Computed values

We ran HSE06-D3(BJ)//r2SCAN+rVV10 on the reaction O-Hf(NEt2)3* → O-Hf(NEt2)(NEtCHMe)* + HNEt2 (hydrogen transfer between ligands; following O-H* + Hf(NEt2)4 → O-Hf(NEt2)3* + HNEt2; the grafted Hf is bonded to one O and one OH of the surface) on hydroxylated (101) surface of α-cristobalite SiO2, 4.9 OH nm⁻², all single silanols (surface supercell of 1.63 nm²) (remark: not checked against measurements) and found that its reaction energy (to the separated products, at the best site found) is 2.25 eV.
We ran r²SCAN on substitutional Pt on the Zn site (PtZn) in ZnO (remark: the spin is unsure) and found that its unpaired electrons (charge +3) is 1, its unpaired electrons (charge 0) is 2, its unpaired electrons (charge -1) is 1, its local moment on the Pt atom (charge +3, in its PAW sphere) is 0.27 μB, its local moment on the Pt atom (charge 0, in its PAW sphere) is 1.11 μB and its local moment on the Pt atom (charge -1, in its PAW sphere) is 0.55 μB.
We ran HSE on an O vacancy near the interface of amorphous Al2O3 on β-Ga2O3(-201) (0.8 Å into the β-Ga2O3 from interface 2, at a site bonded to 3 Ga) (remark: one site in one model; a metastable level; this method missed its lab check; includes rebonding) and found that its vertical level above valence band of β-Ga2O3 (charge +1 to 0) is 4.14 eV, its relaxation energy after the vertical transition (charge +1 to 0) is 1.43 eV, its vertical level above valence band of β-Ga2O3 (charge 0 to +1) is 1.22 eV, its relaxation energy after the vertical transition (charge 0 to +1) is 1.49 eV and its mass-weighted displacement ΔQ between the charge states (+1/0) is 4.2 amu^½ Å.
When the gas-phase reaction Cu(nacnac)(N2) → Cu(nacnac) + N2 (nacnac: N,N'-dimethyl-2,4-pentanediiminato) is calculated with a collision-limit estimate on PBE0-D3(BJ) (remark: not checked against measurements), the log10 of an upper bound on the high-pressure rate constant in s⁻¹ (200 °C) is 10.4, the log10 of an upper bound on the high-pressure rate constant in s⁻¹ (300 °C) is 11.6 and the log10 of an upper bound on the high-pressure rate constant in s⁻¹ (400 °C) is 12.4.
When an isolated neutral He–Cr atom pair (most stable electronic state found) is calculated with scalar-relativistic r2SCAN, the highest occupied orbital energy (2 Å apart) is -3.62 eV, the highest occupied orbital energy (2.2 Å apart) is -3.69 eV, the highest occupied orbital energy (2.4 Å apart) is -3.73 eV, the highest occupied orbital energy (2.6 Å apart) is -3.76 eV and the highest occupied orbital energy (2.8 Å apart) is -3.78 eV.
We ran RPBE ΔSCF on r2SCAN+rVV10 geometries on a C atom (bonded to 3 H and Si; one of 3 alike) of intact adsorbed SiMe3Cl on clean C54 TiSi2(001) surface (surface coverage 0.64 nm⁻²) (remark: its lab check passed, but had no case like this; the thin slab distorts; the surface is metastable, as it has a lower form; at best metastable, as a reacted form is lower; a charge-transfer final state, so the main line may lie higher) and found that its core-level C 1s binding energy (from the Fermi level, calibrated to one measured line) is 285.83 eV.
We ran LAK on r2SCAN geometries on a Zn atom (bonded to 4 O; 3.70 Å from the defect) at interstitial H (charge -1; as H on metal; nearest metals Zn at 1.8 Å, In at 1.9 Å, In at 2.8 Å, Zn at 3.1 Å and Ga at 3.3 Å) in amorphous In-Ga-Zn oxide (In:Ga:Zn = 3:1:2) (remark: such values missed their lab check; a learned potential made the glass; usually not the lowest form at this charge) and found that its quadrupole coupling C_Q of ⁶⁷Zn is -26.7 MHz.
When the aqueous reaction H3PO4 + Sn(OH)3(OSi(OH)3) → Si(OH)3(OP(O)(OH)2) + Sn(OH)4 (undissociated molecules at 1 mol/L in pure water, no explicit solvent) is calculated with ωB97M-V/SMD//B3LYP-D4 (remark: checked against only a few measurements), the Gibbs energy of reaction at 25 °C is 1.0 kJ/mol and the electronic energy of reaction is 9.2 kJ/mol.
We ran scalar-relativistic LDA on an isolated neutral Ti–Kr atom pair (lowest-energy electronic solution found, vs. two non-interacting atoms) (remark: not checked against measurements) and found that its interaction energy (2 Å apart) is 1.964 eV, its interaction energy (2.2 Å apart) is 0.654 eV, its interaction energy (2.4 Å apart) is 0.081 eV, its interaction energy (2.6 Å apart) is -0.122 eV, its interaction energy (2.8 Å apart) is -0.174 eV and its interaction energy (3 Å apart) is -0.170 eV.
When CH3CHCHCH2 adsorbed on the Rh(111) surface is calculated with rev-vdW-DF2 (remark: this method missed its lab check), the formation energy (against CH4(g) and H2(g)) is 2.14 eV.
When the reaction H2O* + Cl* → HCl* + OH* on Ir(111) is calculated with optB88-vdW//rev-vdW-DF2 (remark: the same calculation in rev-vdW-DF2 missed its lab check), the activation barrier from the separately adsorbed reactants is 1.40 eV.
When an ordered monolayer of the thiol C2H6S (R-SH → RS* + H*, R = ethyl, H* on a surface anion) on bare monoclinic ZrO2(-111) (4.51 molecules per nm², 2 per cell) is calculated with BEEF-vdW on rev-vdW-DF2 geometries (remark: this kind of calculation missed its lab check; such changes were mostly too negative; protons moved, so the layer isn't quite the equation's product), the change in work function on coating (the step in the vacuum level, with no band bending) is -1.35 eV.
When an adlayer of N(CH3)2 on Si-terminated PtSi(011) (axes b < a < c) (1.58 nm² cell) is calculated with rev-vdW-DF2, the work function (5.1 per nm²) is 3.54 eV and the mean Bader charge per adsorbate (5.1 per nm²) is -0.73 e.
When the gas-phase reaction PbCl4 → PbCl3 + Cl is calculated with ωB97M-V//PBE0-D3(BJ), the bond dissociation enthalpy at 298 K is 253.8 kJ/mol, the Gibbs energy of reaction at 298 K and 1 bar is 209 kJ/mol, the Gibbs energy of reaction at 500 K and 1 bar is 178 kJ/mol and the Gibbs energy of reaction at 700 K and 1 bar is 147 kJ/mol.
We ran DD-PBE0 on hydrogen interstitial (H_i) in a-In-Ga-Zn-O with In:Ga:Zn = 1:4:1 (avg. over sites) (remark: a learned potential made the glass; not checked against measurements; some of its traps are shallow in r2SCAN, and may ionise in a larger cell) and found that its energy as a hydroxyl beside two trapped electrons less that as a hydride (charge -1) is -0.33 eV.
We ran harmonic transition-state theory on optB88-vdW//rev-vdW-DF2 on the reaction B2* → 2 B* on Si-terminated tetragonal WSi2(112) (remark: the same calculation in rev-vdW-DF2 missed its lab check on barriers; the surface itself rearranges; the barrier may be too low, as DFT didn't follow the whole path) and found that its log10 of the forward rate constant in s⁻¹ (200 °C) is -3.9, its log10 of the forward rate constant in s⁻¹ (300 °C) is -0.9 and its log10 of the forward rate constant in s⁻¹ (400 °C) is 1.2.
When Hf on Ag's site in Ag [Fm-3m] is calculated with GGA-PBEsol (remark: this method missed its lab check), the change in formation energy at a hydrostatic volume change of -1.5% is 47 meV, the change in formation energy at a hydrostatic volume change of +1.5% is -42 meV, the change in formation energy at -2% biaxial strain in the (111) plane is 81 meV, the change in formation energy at +2% biaxial strain in the (111) plane is -42 meV, the change in formation energy at -1% strain under uniaxial stress along [100] is 5 meV and the change in formation energy at +1% strain under uniaxial stress along [100] is -6 meV.
We ran transition-state theory on rev-vdW-DF2//r2SCAN+rVV10 on the reaction Hf(NMe2)4 → C8H23HfN4* + H* (by C-H scission; Hf(NMe2)4 = tetrakis(dimethylamido)hafnium) at a full inhibitor layer of hexanethiol (bound by HexSH → C6H13S* + ½ H2; 6.1 per nm²) on bare Cu(111) slab (A = 1.48 nm², P = 10 Pa) (remark: not checked against measurements; a surface atom is drawn up, over an unknown barrier; an inhibitor lifts off the surface, over an unknown barrier; from a constrained structure, not a true saddle; includes a rearrangement of the surface; with estimated vibrations) and found that its log10 of the rate constant of the reaction from the adsorbed state in s⁻¹ (250 °C) is -25.8.
We ran RPBE on a 2-atom Bi cluster on Ru(0001), with a quarter layer of O in hcp hollows (2×2) (unreacted with the surface) (remark: the same calculation in r2SCAN+rVV10 missed its lab check) and found that its energy of the heaped or upright form less the flat-lying form is 2.50 eV.
We ran CCSD(T)//PBE0-D3(BJ) on the gas-phase reaction MnCp(CO)2(py) → MnCp(CO)2 + pyridine (py: pyridine) (remark: a ground state's spin is unsure) and found that its bond dissociation enthalpy at 298 K is 161.3 kJ/mol.
We ran ωB97M-V/SMD//B3LYP-D4 on aqueous-phase Si–H hydrolysis by H2O in the Si(SiH3)(OH)2-H cluster model of Si (+3 explicit H2O, pure H2O, associative) (remark: this method missed its lab check) and found that its Gibbs energy barrier at 25 °C (largest rise from the reactants or any minimum reached first) is 96.8 kJ/mol and its log10 of the Eyring rate per bond in s⁻¹ (25 °C, in pure water) is -4.2.
When the decomposition of chemisorbed or physisorbed AlH3Cl to surface-bound AlH2Cl and H on Al/Co-terminated CoAl(110) is calculated with harmonic transition-state theory on rev-vdW-DF2 (remark: this method missed its lab check on barriers; the barrier may be too low, as DFT didn't follow the whole path), the log10 of the forward rate constant in s⁻¹ (200 °C) is 13.0, the log10 of the forward rate constant in s⁻¹ (300 °C) is 13.1, the log10 of the forward rate constant in s⁻¹ (400 °C) is 13.1 and the log10 of the backward rate constant in s⁻¹ (300 °C, per site at unit coverages) is 4.7.
When an O atom (neighbours In at 2.09 Å (which has 5 O), In at 2.12 Å (5 O), In at 2.20 Å (6 O); H at 2.30 Å; 2.3 Å from the defect) at interstitial H (charge -1; as H on metal; nearest metals Zn at 1.6 Å, In at 1.9 Å, In at 2.4 Å, In at 3.1 Å and In at 3.2 Å) in amorphous In-Ga-Zn-O (In:Ga:Zn = 4:2:3) is calculated with r²SCAN (remark: not checked against measurements; a learned potential made the glass; usually not the lowest form at this charge; includes a lasting rearrangement of the glass; without the cell's charged background, about 0.2 eV higher per unit of positive charge; with the core hole its sign may differ), the initial-state O 1s binding-energy shift (relative to its element's mean in the defect-free film) is -0.53 eV and the initial-state O 1s binding-energy shift (relative to the same atom without the defect) is -0.61 eV.
When the reaction C3H7Cl2Si* + H2 → C3H8Cl2Si + H* at a full inhibitor layer of trichloro(propyl)silane (bound by Si(nPr)Cl3 + H* → SiC3H7Cl2* + HCl; 2.7 per nm²) on a-Al2O3 with a surface OH coverage of 7.2 per nm² (A = 1.11 nm², P = 10 Pa) is calculated with transition-state theory on HSE06-D3(BJ)//r2SCAN+rVV10 (remark: r2SCAN+rVV10 missed its lab check on layers' densities and losses; a higher saddle may lie on the way; one patch of a glass that a learned potential made; other bonds change too; the loss may only thin the layer; the slab has a lower form), the log10 of the net rate per site in s⁻¹, ignoring competing reactions (150 °C) is -21.2, the log10 of the net rate per site in s⁻¹, ignoring competing reactions (250 °C) is -16.7, the log10 of the net rate per site in s⁻¹, ignoring competing reactions (350 °C) is -13.6 and the log10 of the net rate per site in s⁻¹, ignoring competing reactions (450 °C) is -11.4.
We ran HSE06 on r2SCAN+rVV10 geometries on layered hexagonal AlN alloyed with Zn and Si (12.5% and 12.5% of the cation sublattice, respectively), flat layers imposed (unstressed, disorder represented by a single Al36Zn6Si6N48 quasirandom cell) (remark: not checked against measurements) and found that its energy relative to the wurtzite phase is 284.2 meV per formula unit.
We ran HSE06 on r2SCAN geometries on an O atom (bonded to 3 In and 1 Ga; 3.54 Å from the defect) at interstitial H (charge -1; as H on metal; nearest metals Ga at 1.6 Å, Ga at 2.0 Å, Ga at 2.8 Å, In at 3.2 Å and In at 3.2 Å) in amorphous In-Ga oxide (In:Ga = 1:1) (remark: such values missed their lab check; a learned potential made the glass; usually not the lowest form at this charge) and found that its quadrupole coupling C_Q of ¹⁷O is -2.54 MHz.
When substitutional Hg on the Ga site (HgGa) in ZnGaInO4 [P2/m, #10] (Ga and Zn ordered in rows, charge 0, spin 1/2, about Cs symmetry, nucleus: Zn with 5 O at 1.98 to 2.18 Å, 2.07 Å from the atom with the most spin, mean of 2 alike) is calculated with PBEsol on HSE06 geometries (remark: the isotropic part lacks core polarization), the isotropic ⁶⁷Zn hyperfine coupling a is -6.79 MHz and the axial ⁶⁷Zn hyperfine coupling b (A∥ = a + 2b) is 1.02 MHz.
We ran r2SCAN+rVV10 on cation-deficient wurtzite AlN with 2.08% of cation sites vacant to compensate Zr on 6.25% of cation sites (unstressed, disorder represented by a single Al44Zr3N48 quasirandom cell) and found that its longitudinal sound speed along c at open circuit is 10.21 km/s.
When CCCCC on Si-terminated Mo3Si(110) is calculated with rev-vdW-DF2, the shortest bond from adsorbate C to surface Si is 1.77 Å, the shortest bond from adsorbate C to surface Mo is 2.16 Å and the longest C-C bond length within the adsorbate is 1.46 Å.
We ran r2SCAN on r2SCAN+rVV10 geometries on one HCl molecule in fluorine-doped silicate glass (SiOF) with 7 at% F (Si36F8O68 supercell) (diffusion bottleneck of a single cell, in an Si8O8 ring, centered 2.35 Å from the closest atom of the guest-free glass, closest contact d(H–O) = 1.61 Å) (remark: not checked against measurements; the glass is a bond-switching model) and found that its barrier to permeation (highest point of the easiest path through the glass, relative to the free gas) is 0.69 eV and its barrier to diffusion (highest point of the easiest path through the glass, relative to the lowest site) is 0.91 eV.
We ran scalar-relativistic ωB97M-V on an isolated neutral H–Kr atom pair (lowest-energy electronic solution found, vs. two non-interacting atoms) (remark: not checked against measurements) and found that its interaction energy (1.2 Å apart) is 4.948 eV, its interaction energy (1.3 Å apart) is 3.663 eV, its interaction energy (1.4 Å apart) is 2.749 eV, its interaction energy (1.5 Å apart) is 2.083 eV, its interaction energy (1.6 Å apart) is 1.589 eV and its interaction energy (1.8 Å apart) is 0.940 eV.
When the reaction [Ru(H2O)6]³⁺ + Br⁻ ⇌ [RuBr(H2O)5]²⁺ + H2O in aqueous solution is calculated with ωB97M-V/C-PCM//B3LYP-D4 with no outer waters (remark: the same calculation in ωB97M-V/SMD missed its lab check), the log10 of the binding constant at 25 °C is 15.1.